First-principles data

Mg3P2 (C2/m), -2.4% biaxial strain in the (001) plane, other dimensions held
functional: DD-PBE0
calculated direct band gap: 2.563 eV
experimental value: unstrained Mg3P2 (Ia-3): band gap 1.6 eV (approximate value)

Hf6NiGa2 (P-62m, #189), -1.5% uniaxial strain along [0001]
functional: PET-OMat-S (machine-learned potential)
mean atomic volume: 19.3 Å3/atom

Mn3IrRhSe8 (Cm, #8), at 1 GPa
functional: vdW-DF
remark: not the ground state
total magnetic moment per atom: 0.84 μ_B/atom

BaSrRu2O6 (P6_3/mmc, #194), at 4 GPa
functional: rMS-RPBEl
mean density of states in a window of roughly ±0.4 eV centred on EF: 0.558 states/eV per atom

Xe (Fm-3m, #225), at 4 GPa
functional: CHGNet 0.3.0+D3(BJ) (machine-learned potential)
mean atomic volume: 53.8 Å3/atom

KRb5Cu2Br4 (C2/m), on the lattice of KRb5Au2Br4
functional: DD-PBE0+SOC
calculated bandgap: 3.61 eV

NbV3Mo2Si2 (Pmm2, #25), +1.5% uniaxial strain along [010]
functional: MACE-MPA-0 (machine-learned potential)
mean atomic volume: 14.5 Å3/atom

VAu5As (P4/mmm, #123)
functional: DFT-LDA
remark: not the ground state
total magnetic moment per atom: 0.34 μ_B/atom

HgPbSeTe (R3m)
functional: vdW-DF-cx
remark: without LO-TO splitting
top zone-centre optical mode: 151 1/cm

C20H20F6O4PS12 (P-1, #2), at 1.5 GPa
functional: PBEsol+D3
mean density of states in a window of roughly ±0.4 eV centred on EF: 0.064 states/eV per atom

Ta2Nb7 (C2/m, #12)
functional: hybrid DFT (HSE06)
remark: without LO-TO splitting
top zone-centre optical mode: 192 1/cm

MgSn2O3 (C2/m, #12), -3% biaxial strain in the (001) plane
functional: DSH
calculated bandgap: 2.43 eV

RbIBr2 (R-3m, #166), on the lattice of KIBr2
functional: hybrid DFT (HSE06)
conduction-band effective mass: 0.65 m₀

LaCdGa2Al4 (P4/mmm, #123)
functional: hybrid DFT (HSE06)
remark: doubtful: it includes the strain energy of another functional's geometry
formation energy: -0.23 eV per atom

Cs2Cu2ZrTe4 (C222, #21), -0.75% biaxial strain in the (001) plane
functional: revM11
calculated bandgap: 6.22 eV

SrAcFeO4 (I4mm, #107), spins parallel
functional: hybrid DFT (HSE06)
total magnetic moment per atom: 0.71 μ_B/atom

Ga2B2P3Sb (R3m, #160)
functional: DFT-LDA
remark: doubtful: it includes the strain energy of another functional's geometry
formation energy: -0.10 eV per atom

TaFeNi2 (P4/mmm, #123)
functional: SevenNet-l3i5 (machine-learned potential)
single-crystal elastic constant C44: 74.96 GPa
Hill-averaged Poisson ratio: 0.390
longitudinal sound velocity vl (polycrystalline): 5.202 km/s
transverse sound velocity vt of the polycrystalline aggregate: 2.213 km/s
Debye temperature ΘD from the average sound velocity: 320.6 K

CoMn2TiO6 (R3)
functional: DFT-LDA
remark: doubtful: it includes the strain energy of another functional's geometry
formation energy: -2.29 eV per atom

Hf6CN5 (C2/m)
functional: DFT (PBEsol)
mean density of states in a window of roughly ±0.4 eV centred on EF: 0.265 states/eV per atom

Mg2Pt9Ru (P4/mmm)
functional: PET-OMat-S (machine-learned potential)
mean atomic volume: 15.4 Å3/atom

Ga3NP2 (P3m1, #156)
functional: PET-MAD-S 1.6 (machine-learned potential)
mean atomic volume: 17.1 Å3/atom

BaHfP2 (P4/nmm, #129)
functional: HSEsol
calculated bandgap: 0.00 eV

Pb2SnSiSb4 (I-4, #82)
functional: DFT (PBEsol)
mean atomic volume: 27.4 Å3/atom